Computed values

Calculations on a surface Al atom (bonded to 4 Al, and to C of the adsorbate; 0.4 Å above the adsorbate-free surface's top heavy atom; one of 2 alike) beside the adsorbed product of the step Et* → CH2=CH2* + H* (earlier: Et is adsorbed alone) on bare Al(111) (coverage 0.91 per nm²) with PBEsol ΔSCF on r²SCAN+rVV10 geometries (remark: its lab check passed, but had no case like this; the product may have lower forms) yield an E_B(Al 2p3/2) (E_F = 0, calibrated to one experimental line) of 72.66 eV and an Al 2p3/2 chemical shift referenced to the substrate's own Al 2p3/2 line of 0.02 eV.